Simulation summary

According to r2SCAN, WGd₂O₆ (P2₁2₁2₁, #19) has a magnitude of ms(Gd) with SOC of 6.83 μ_B.